trigonal La2SbI2 (P-3m1, no. 164)
functional: rev-vdW-DF2
magnetic moment: 0.00 μB/atom

(111)-oriented tetragonal barium thulium nickel oxide BaTm2NiO5 surface (P4/mbm, no. 127), spin-restricted
functional: DFT (r2SCAN)
remark: may be polar
surface energy per unit area: 1.63 J/m2

Zn2SnS4 (I-4)
functional: r2SCAN+rVV10
magnetic moment: 0.00 μB/atom

trigonal MgCd5As2Cl6 (P-3m1, no. 164)
functional: r2SCAN+rVV10
ρ: 4.36 g cm⁻³
E_hull (compound itself excluded from the hull): 26 meV per atom
cohesive energy: 2.72 eV atom⁻¹

Li2PbZnO4 (Pmn21)
functional: r2SCAN+rVV10
magnetic moment: 0.00 μB/atom

PaN (Fm-3m), (111) surface
functional: DFT (PBE)
surface energy per unit area: 2.10 J/m2

ErP (Fm-3m), (110) surface
functional: RPBE
RPBE activation energy for NH3 dissociation from the gas phase: 0.00 eV
activation barrier E_a for NH3(ads) dissociation calculated with the RPBE functional: 0.61 eV
E_TS for NH3 dissociation in RPBE: -0.22 eV
DFT-RPBE adsorption energy E_ad of molecularly adsorbed NH3: -0.83 eV
dissociative chemisorption energy of NH3 with fragments on neighbouring sites at the RPBE level: -1.25 eV

hexagonal tantalum tungsten silicide TaWSi4 (P6222, no. 180), spin-restricted
functional: DFT (r2SCAN)
V/N: 13.8 Å3/atom

tetragonal Dy2MgPd2 intermetallic (P4/mbm, no. 127)
functional: DFT (r2SCAN)
V/N: 22.0 Å3/atom

(211)-oriented chalcopyrite-type CuPN2 surface
functional: DFT (r2SCAN)
remark: may be polar
surface energy per unit area: 1.71 J/m2

Ca2NdMg4Ge4 (C2/m)
functional: DFT (r2SCAN)
V/N: 22.5 Å3/atom

triclinic Al5Ge2O4(AsO4)5 (P1, no. 1), neutral missing O atom, O-rich growth conditions
functional: DFT (r2SCAN)
formation energy: 2.04 eV

LaBi3O6 (P2/c), element: O, temperature: 1200, vacancies: 2
functional: PET-MAD corrected by r2SCAN, by classical dynamics
log₁₀ D*(O) (value or upper bound, 1200 K, 2% O vacancies, MD with a DFT-corrected MLIP): -5.08 cm²/s
base-10 logarithm of the partial ionic conductivity of oxygen at 1200 K with 2% of O sites unoccupied (value or upper bound): 0.34 log₁₀ of S/cm
activation energy of oxygen self-diffusion with 2% vacancies on the oxygen sublattice from molecular dynamics with a DFT-corrected interatomic potential: 0.46 eV

tetragonal LaAl6 intermetallic (P42/mnm, no. 136)
functional: DFT (r2SCAN)
V/N: 19.6 Å3/atom

orthorhombic potassium strontium antimonide KSrSb (Pnma, no. 62)
functional: hybrid DFT (HSE06)
computed lowest direct bandgap: 2.05 eV

tetragonal strontium manganese iron oxide Sr2MnFeO6 (P4/mmm, no. 123)
functional: DFT (r2SCAN)
V/N: 11.1 Å3/atom

La2PtGe (Amm2), (001) surface
functional: DFT (r2SCAN)
surface energy per unit area: 0.69 J/m2

(101)-oriented orthorhombic PbZr3Si4O16 surface (C222, no. 21)
functional: band alignment in G0W0 (on r2SCAN's bands)
G0W0 ionization potential: 9.52 eV
one-shot GW electron affinity at the most stable facet: 4.98 eV

cubic LaY3 intermetallic (Pm-3m, no. 221)
functional: DFT (PBE)
E_form: 0.03 eV atom⁻¹

cubic EuPd3 intermetallic (Pm-3m, no. 221), H in an interstitial position
functional: DFT (r2SCAN)
H binding energy (one added atom): 0.45 eV
ΔV on adding one H atom: 3.3 Å3

GaAs, doped with 10^20.55 cm⁻³ Be, grown at 950 °C with anion share 0.4 and 10^−1 bar of hydrogen, annealed at 550 °C
functional: VASP (PBEsol with hybrid band edges)
log10 of the hole concentration in cm⁻³: 20.19
thermal ionisation energy of the acceptor: 0.0202 eV
thermodynamic supersaturation: 0.103 eV

HfN on nitride planes Al·Al·Al·Al·Al·Al·Al·Al·Al·Al·Al·Al·Al·Al on GaN at −1.65% strain, In in channel plane 4
functional: our DFT code (LDA)
remark: planes in order from the GaN
sheet carrier density: 43.5 10¹²/cm²
φ_b,mean: 1.45 eV
minimum intralayer buckling δ_min of the nitride planes: 0.56 Å
depth of the channel electron gas: 7.44 Å
subband level spacing ΔE_sub: 1.06 eV

monoclinic CaGeCl4 (C2, no. 5)
functional: vdW-DF-cx
V/N: 27.3 Å3/atom

Si: the Si(001) surface with 1 N, 2 O and 2 H added, structure 31ceb5
functional: DFT (r2SCAN)
E_rel (start = 0): -4.98 eV

monoclinic sodium lithium calcium iodide NaLiCaI4 (P2/m, no. 10)
functional: r2SCAN+U ΔSCF estimate (by force constants at a structure that a learned potential relaxed and DFT didn't)
predicted Stokes shift ΔS for Eu²⁺: 0.17 eV
estimated FWHM of the Eu²⁺ emission band at room temperature: 158 meV

Nd2Rh3CuGe4 (C222)
functional: DFT (r2SCAN)
V/N: 17.9 Å3/atom

Lu4ON3 (Pm-3m)
functional: DFT (PBE)
magnetic moment: 0.00 μB/atom

diamond C(111) surface with 2/3 ML H and 1/3 ML OH at a strain of −1.5%
functional: hybrid DFT (HSE06)
depth of the valence band maximum below the vacuum level: 4.35 eV
surface electron affinity: -0.991 eV

tetragonal RhAuZn2 intermetallic (P4/mmm, no. 123), (100) slab
functional: RPBE
RPBE-calculated carbon adsorption energy ΔE_C*: 2.10 eV
DFT-RPBE CH3 adsorption energy: 0.92 eV
RPBE-calculated ΔE_ads(C) − ΔE_ads(CH3): 1.18 eV

orthorhombic rubidium gallium arsenide Rb3GaAs2 (Ibam, no. 72)
functional: DFT (r2SCAN)
ρ: 3.78 g cm⁻³
E_hull (compound itself excluded from the hull): 5 meV per atom
cohesive energy: 2.37 eV atom⁻¹

AcOI (P4/nmm), (001) surface
functional: band alignment in G0W0 (on r2SCAN's bands)
G0W0 ionization potential: 8.03 eV

Ga-doped Ge (10^20 cm⁻³) grown at 900 °C
functional: HSE (25% exact exchange in Si, 33% in Ge)
thermal ionisation energy of the acceptor: 0.00983 eV